| formula | space group | method | average volume per atom [Å³ per atom] |
|---|---|---|---|
| BaGaBi2 | No. 15 | DFT (r2SCAN) | 33.5 |